Computed values

Calculations on the reaction SnCl4 → SnCl3* + Cl* on H/Ge(100)-(2×1) at one H per dimer atom (A = 1.28 nm², P = 10 Pa) with transition-state theory on rev-vdW-DF2//r²SCAN+rVV10 (remark: this method missed its lab check on sticking probabilities; a lower path may exist; with estimated vibrations) yield a lg(k/s⁻¹) for the reaction starting from the adsorbed state, 250 °C of 0.4.
With r²SCAN, we obtain for monoclinic (P21/c) ZrO2 with Y on 12.5% of the cation sites and Ta on 12.5% of the cation sites (stress-free, one quasi-random Zr24Y4Ta4O64 cell) an orientationally averaged static dielectric constant, clamped cell of 20.7, a lowest principal static dielectric constant at constant strain of 16.8, an intermediate principal static κ at fixed strain of 21.7 and a highest principal static relative permittivity at constant strain of 23.7.
With r²SCAN with half a core hole, we obtain for an O atom (neighbours Ga at 1.84 Å (which has 4 O), Ga at 1.87 Å (4 O), Ga at 2.01 Å (5 O)) in amorphous Ga2O3 (defect-free, quenched sample 4, 1 eV broadening, energy scale calibrated to ZnO's measured peak) (remark: not checked against measurements; a learned potential made the glass) a cross section at the 1st of 4 maxima in the O K-edge NEXAFS spectrum of 1.19 Mb, an absolute height of the 2nd of 4 peaks in the oxygen K-edge absorption spectrum of 0.84 Mb, a photoabsorption cross-section σ at the 3rd of 4 O K-edge peaks of 0.81 Mb and an O K-edge XAS peak cross-section (peak 4 of 4) of 0.61 Mb.
With r²SCAN+rVV10, we obtain for one CO molecule on free-standing monolayer h-BN with a ten-atom hole (two fused rings) whose 8 rim atoms each carry one H (at the top of the barrier to passing through, sides of the relaxed defect inequivalent, one called upper) a max. harmonic vib. freq. of the guest (frozen host) of 2173 cm⁻¹, a guest harmonic frequency ω (mode 2 in descending order, sheet held rigid) of 149 cm⁻¹ and a 3rd largest harmonic wavenumber from the guest-only partial Hessian (sheet fixed) of 121 cm⁻¹.
With r²SCAN, we obtain for La_Ga in zinc-blende GaAs (F-43m, no. 216) (charge state 0, optimized geometry with off-center La) a d(La–As) for the 3 closest As neighboring La or its starting site of 2.79 Å and a d(La–As) for the 4th closest As atom among the neighbours of La and of its initial site of 3.14 Å.
With r²SCAN+rVV10, we obtain for GaN (10-10) surface, bare before adsorption, with 18.3 × 10¹⁴ F atoms/cm² adsorbed (0.99 nm² supercell) (remark: a rebuilt layer, which a real surface needn't reach) a shift of the vacuum level from the unmodified surface, relative to the potential deep in the slab of 2.71 eV.
With r²SCAN+rVV10, we obtain for the reaction [C2H3O2]* + Ru(acac)2(CO)2 → [C2H3O2]Ru(acac)2(CO)* + CO (Ru(acac)2(CO)2 = bis(acetylacetonato)dicarbonylruthenium) at a full inhibitor layer of acetic acid (bound by AcOH + OH* → C2H3O2* + H2O; 3.4 per nm²) on a-SiO2 with a surface OH coverage of 4.1 per nm² (surface cell area 1.45 nm²) (remark: an unconfirmed saddle; one patch of a glass that a learned potential made; the slab has a lower form) a transition-state Bader charge of the reacting O atom of -1.23 e, a transition-state Bader charge of the reacting Ru atom of 1.42 e and a transition-state Bader charge of the reacting C atom of 1.18 e.
Calculations on W on Zr's site in monoclinic ZrO2 (P21/c) (net spin 0 μB at charge +2 and 1 μB at charge +1) with r²SCAN (remark: such energies were too low in their lab check) yield a vertical emission energy for radiative electron capture at charge state +2 of 0.96 eV and an optical ionization energy (vertical) for electron detrapping from charge +1 of 2.59 eV.